We ran PBEsol on AuCuPt4Sn2 (Amm2, #38) and found that its mean density of states in a window of roughly ±0.2 eV centred on EF is 0.366 states/eV per atom.

We ran LDA on Co2GaY3 (P4/mmm, #123) (on the lattice of Sc3Co2Ga) and found that its mean density of states in a window of roughly ±0.2 eV centred on EF is 0.614 states/eV per atom.

When CuGaIrPd (F-43m, #216) (at 2.5 GPa) is calculated with MS2, the mean density of states in a window of roughly ±0.2 eV centred on EF is 0.354 states/eV per atom and the average vF is 5.621 10⁵ m/s.

We ran SCC-DFTB (tight binding) on 3C-silver (-0.8% uniaxial strain along [111]) and found that its mean density of states in a window of roughly ±0.2 eV centred on EF is 0.337 states/eV per atom, its average vF is 11.69 10⁵ m/s, its ΔE vs. the undeformed cell is 0.288 meV atom⁻¹ and its applied uniaxial stress (σ > 0 for tension) is -0.651 GPa.

When LaYInZn (F-43m) is calculated with PBEsol, the mean density of states in a window of roughly ±0.2 eV centred on EF is 0.912 states/eV per atom and the average vF is 2.533 10⁵ m/s.

We ran PBEsol on STi2 (P-3m1, #164) (on the lattice of Hf2S) and found that its mean density of states in a window of roughly ±0.2 eV centred on EF is 0.678 states/eV per atom and its average vF is 2.091 10⁵ m/s.

When InLa2Si2 (Immm, #71) is calculated with r2SCAN, the mean density of states in a window of roughly ±0.2 eV centred on EF is 0.571 states/eV per atom, the direction-averaged Drude plasma frequency is 3.397 eV and the directionally averaged resistivity–mean free path product is 21.34 10⁻¹⁶ Ω m².

We ran PBEsol on PtV2Zn5 (C222, #21) and found that its mean density of states in a window of roughly ±0.2 eV centred on EF is 0.782 states/eV per atom, its DOS spin polarization near EF is 38.09 %, its isotropic shear modulus μ (Hill approximation) is 31.52 GPa, its polycrystalline Young's modulus (Hill) is 87.41 GPa, its maximum local spin moment is 1.209 μ_B and its isotropic Poisson ratio (VRH) is 0.387.

We ran HSE06 on RhIrNi2Al4 (Pmm2) and found that its mean density of states in a window of roughly ±0.2 eV centred on EF is 0.290 states/eV per atom.

When AgCu3Nb6 (Amm2, #38) is calculated with PBEsol, the mean density of states in a window of roughly ±0.2 eV centred on EF is 0.613 states/eV per atom.

When Au2Ti (I4/mmm, #139) (+2.4% uniaxial strain along [100], other dimensions held) is calculated with PBEsol, the mean density of states in a window of roughly ±0.2 eV centred on EF is 0.617 states/eV per atom, the average vF is 2.000 10⁵ m/s, the DOS spin polarization near EF is 32.04 %, the maximum local spin moment is 0.239 μ_B, the ΔE vs. the undeformed cell is 5.212 meV atom⁻¹ and the applied uniaxial stress (σ > 0 for tension) is 4.182 GPa.

When zirconium monosulfide (P4/nmm, #129) (+1.6% biaxial strain in the (110) plane) is calculated with optB88-vdW, the mean density of states in a window of roughly ±0.2 eV centred on EF is 0.732 states/eV per atom, the ΔE vs. the undeformed cell is 7.975 meV atom⁻¹ and the ⟨σ∥⟩ (tension positive) is 4.254 GPa.

We ran MS1 on Ni2CuAl3 (Cmmm) (at 20 GPa) and found that its mean density of states in a window of roughly ±0.2 eV centred on EF is 0.235 states/eV per atom.

When Ni2PdPt (P4/mmm, #123) (on the lattice of FePtNi2) is calculated with HSE06, the mean density of states in a window of roughly ±0.2 eV centred on EF is 0.409 states/eV per atom, the DOS spin polarization near EF is -34.31 % and the maximum local spin moment is 1.187 μ_B.

When BaNiPdSi (R3m, #160) (on the lattice of BaPdNiGa) is calculated with PBEsol, the mean density of states in a window of roughly ±0.2 eV centred on EF is 0.685 states/eV per atom, the average vF is 4.472 10⁵ m/s, the direction-averaged Drude plasma frequency is 5.177 eV, the unscreened plasma energy in the basal plane is 6.217 eV, the directionally averaged resistivity–mean free path product is 11.52 10⁻¹⁶ Ω m² and the resistivity–mean free path product in the basal plane is 8.109 10⁻¹⁶ Ω m².

We ran PBEsol on LaCuO3 (R-3c) (+1.2% uniaxial strain along [0001]) and found that its mean density of states in a window of roughly ±0.2 eV centred on EF is 0.274 states/eV per atom, its ΔE vs. the undeformed cell is 0.989 meV atom⁻¹ and its applied uniaxial stress (σ > 0 for tension) is 2.308 GPa.

When CuNiSb2 (P-3m1, #164) (-1% biaxial strain in the (11-20) plane) is calculated with optB88-vdW, the mean density of states in a window of roughly ±0.2 eV centred on EF is 0.378 states/eV per atom and the average vF is 7.392 10⁵ m/s.

When HfSe (P63/mmc, #194) is calculated with MS-PBEl, the mean density of states in a window of roughly ±0.2 eV centred on EF is 0.265 states/eV per atom, the average vF is 5.328 10⁵ m/s and the relative total energy (P-6m2 phase taken as zero) is 101.4 meV atom⁻¹.

We ran LAK on C2N3Zr5 (P-6m2, #187) and found that its mean density of states in a window of roughly ±0.2 eV centred on EF is 0.447 states/eV per atom.

We ran OFR2 on HfIr7 (Fm-3m, #225) and found that its mean density of states in a window of roughly ±0.2 eV centred on EF is 0.730 states/eV per atom.

We ran SCAN+rVV10 on VHfS3Se (P3m1) and found that its mean density of states in a window of roughly ±0.2 eV centred on EF is 0.218 states/eV per atom, its DOS spin polarization near EF is 88.07 % and its maximum local spin moment is 1.364 μ_B.

When PbSc (Cmcm, #63) is calculated with HISS, the mean density of states in a window of roughly ±0.2 eV centred on EF is 0.398 states/eV per atom and the average vF is 5.931 10⁵ m/s.

When LaPtSn (P-6m2, #187) (-2.4% biaxial strain in the (11-20) plane) is calculated with WC, the mean density of states in a window of roughly ±0.2 eV centred on EF is 0.491 states/eV per atom and the average vF is 4.381 10⁵ m/s.

We ran vdW-DF-C09 on NiRu2 (I4/mmm, #139) and found that its mean density of states in a window of roughly ±0.2 eV centred on EF is 1.240 states/eV per atom and its average vF is 3.690 10⁵ m/s.

We ran LDA on Ag3F2H (P-3m1, #164) and found that its mean density of states in a window of roughly ±0.2 eV centred on EF is 0.098 states/eV per atom.

We ran HSE06 on AuGaMg (F-43m, #216) and found that its mean density of states in a window of roughly ±0.2 eV centred on EF is 0.342 states/eV per atom and its average vF is 11.82 10⁵ m/s.

When MoIr3 (P63/mmc) (+1.5% biaxial strain in the (0001) plane) is calculated with r²SCAN-L, the mean density of states in a window of roughly ±0.2 eV centred on EF is 0.671 states/eV per atom, the ΔE vs. the undeformed cell is 11.91 meV atom⁻¹ and the ⟨σ∥⟩ (tension positive) is 8.933 GPa.

We ran r2SCAN on BaPtInSn2 (Imm2) (-0.8% biaxial strain in the (001) plane) and found that its mean density of states in a window of roughly ±0.2 eV centred on EF is 0.388 states/eV per atom, its ΔE vs. the undeformed cell is 1.027 meV atom⁻¹ and its ⟨σ∥⟩ (tension positive) is -0.743 GPa.

We ran optB88-vdW on Al5Ru (P-62m, #189) and found that its mean density of states in a window of roughly ±0.2 eV centred on EF is 0.386 states/eV per atom.

When ordered Ir3Si0.5Ge0.5 (I-42m, #121) (+2.25% uniaxial strain along [001]) is calculated with r²SCAN-L, the mean density of states in a window of roughly ±0.2 eV centred on EF is 0.597 states/eV per atom, the ΔE vs. the undeformed cell is 7.179 meV atom⁻¹ and the applied uniaxial stress (σ > 0 for tension) is 7.085 GPa.

We ran PBEsol on Hf2RhZr3 (R-3m, #166) and found that its mean density of states in a window of roughly ±0.2 eV centred on EF is 1.110 states/eV per atom, its isotropic shear modulus μ (Hill approximation) is 49.15 GPa, its polycrystalline Young's modulus (Hill) is 130.0 GPa, its C11 is 171.1 GPa, its C12 is 78.95 GPa and its C13 is 97.84 GPa.

When RuSi2Zr (R-3m, #166) (on the lattice of ZrCoSi2) is calculated with PBEsol, the mean density of states in a window of roughly ±0.2 eV centred on EF is 0.448 states/eV per atom, the average vF is 4.224 10⁵ m/s, the direction-averaged Drude plasma frequency is 4.442 eV, the unscreened plasma energy in the basal plane is 4.848 eV, the Drude plasma frequency for light polarized along c is 3.492 eV and the directionally averaged resistivity–mean free path product is 13.23 10⁻¹⁶ Ω m².